Simulation summary

Calculations on the band of the O-H stretch of weakly hydrogen-bonded OH bonded to Si (one mode per cell) at the reacting site before the step Ta-O-H* + HfCl4 → Ta-O-HfCl3* + HCl (earlier: TaCl5 binds at O-H and loses Cl as HCl, then H2O replaces the grafted group's Cl with OH, releasing HCl (four times)) on SiO₂(101) (α-cristobalite, 4.9 single silanols/nm²) (computational cell 1.6 nm² in area) with rev-vdW-DF2 yield a mean length of the stretching bonds of 0.981 Å.